First-principles data

| compound | symmetry | system | functional | remark | result |
|---|---|---|---|---|---|
| Ge13C | No. 119 | +2% biaxial strain in the (001) plane | GGA-PBEsol | - | near-Fermi-level density of states (DOS, window half-width ≈ 0.4 eV) 0.122 states/eV per atom; ΔE vs. the undeformed cell 6.565 meV/atom; avg. in-plane stress (+ = tension) 2.365 GPa |
| La6As2SbBi3 | C2/m | - | HSE | - | near-Fermi-level density of states (DOS, window half-width ≈ 0.4 eV) 0.108 states/eV per atom |
| TaNb3Ru2 | Amm2 | - | HSE | - | near-Fermi-level density of states (DOS, window half-width ≈ 0.4 eV) 0.599 states/eV per atom; frequency of the highest optical mode at Γ in the computed cell 270.8 1/cm; formation energy referenced to the I4/mmm phases of Ta2Ru and Nb2Ru -3.427 meV/atom |
| La2YLuPSbBi2 | No. 6 | - | rev-vdW-DF2 | - | near-Fermi-level density of states (DOS, window half-width ≈ 0.4 eV) 0.223 states/eV per atom; formation energy referenced to the P2/m phases of La2Y2PSbBi2 and La2Lu2PSbBi2 -0.331 meV/atom |
| iron cobalt germanide FeCo2Ge | No. 123 | - | AM05 | - | near-Fermi-level density of states (DOS, window half-width ≈ 0.4 eV) 0.979 states/eV per atom; spin polarisation near the Fermi level -59.96 %; largest local magnetic moment (spin contribution) 2.701 μ_B |
| MoWAu10 | C2/m | - | HISS | - | near-Fermi-level density of states (DOS, window half-width ≈ 0.4 eV) 0.275 states/eV per atom; spin polarisation near the Fermi level 6.48 %; largest local magnetic moment (spin contribution) 3.275 μ_B |
| Ni3PtN | Pm-3m | - | rev-vdW-DF2 | - | near-Fermi-level density of states (DOS, window half-width ≈ 0.4 eV) 1.402 states/eV per atom |
| ordered TaSb0.25As1.75 | No. 1 | - | r²SCAN | - | near-Fermi-level density of states (DOS, window half-width ≈ 0.4 eV) 0.110 states/eV per atom; formation energy referenced to the C2/m phases of TaAs2 and TaSb2 18.23 meV/atom |
| Sr3Ag2Zn intermetallic | No. 10 | - | HSE12 | - | near-Fermi-level density of states (DOS, window half-width ≈ 0.4 eV) 0.658 states/eV per atom |
| Fe2NiB2 | P2/m | - | HSE | - | near-Fermi-level density of states (DOS, window half-width ≈ 0.4 eV) 0.312 states/eV per atom; spin polarisation near the Fermi level -48.16 %; largest local magnetic moment (spin contribution) 3.025 μ_B |
| strontium aluminum iron oxide Sr2AlFeO6 | No. 225 | - | GGA-PBEsol | not the ground state | near-Fermi-level density of states (DOS, window half-width ≈ 0.4 eV) 0.215 states/eV per atom; spin polarisation near the Fermi level -60.77 %; Hill-averaged shear modulus G_H 107.8 GPa; E_VRH 269.6 GPa; frequency of the highest optical mode at Γ in the computed cell 765.4 1/cm; largest local magnetic moment (spin contribution) 2.135 μ_B |
| VCr3W2 intermetallic | No. 38 | - | LAK | - | near-Fermi-level density of states (DOS, window half-width ≈ 0.4 eV) 0.470 states/eV per atom |